RhCl(CO)<sub>2</sub>* → Rh(CO)<sub>2</sub>* + Cl* on Rh(111) precovered with 5.0 C<sub>2</sub>H<sub>5</sub>/nm², slab area 1.01 × 10⁻¹⁴ cm² per cell by r2SCAN+rVV10//rev-vdW-DF2 (remark: the same calculation in rev-vdW-DF2 missed its lab check on clean surfaces' barriers; the slab's lower magnetic state isn't used) => apparent activation barrier, referenced to the gas-phase reactant -2.69 eV, ΔE<sub>TS</sub> relative to the clean surface (gas-phase reference for both) 1.19 eV
the reaction CH3CH2OH* → CH3CHOH* + H* on Ir(111) precovered with 3.1 acac per nm², 1.61 nm² cell, acac: acetylacetonate by RPBE//rev-vdW-DF2 (remark: the layer has a lower arrangement that the search missed; the search may have missed a lower arrangement of the layer) => apparent activation barrier, referenced to the gas-phase reactant 2.17 eV
the reaction Mo((CH3)3CN)2(N(CH3)2)2* → Mo((CH3)3CN)2(N(CH3)2)* + N(CH3)2* on Mo(110) precovered with 4.6 CO per nm², 1.75 nm² cell by RPBE//rev-vdW-DF2 (remark: any barrier to entering the layer is left out) => apparent activation barrier, referenced to the gas-phase reactant 0.44 eV
decomposition of NH<sub>3</sub>* into NH<sub>2</sub>* and H* over Ru(0001) with MeCp preadsorbed at 1.9 × 10¹⁴ cm⁻², slab area 1.59 × 10⁻¹⁴ cm² per cell by RPBE//rev-vdW-DF2 (remark: any barrier to entering the layer is left out) => apparent activation barrier, referenced to the gas-phase reactant 0.87 eV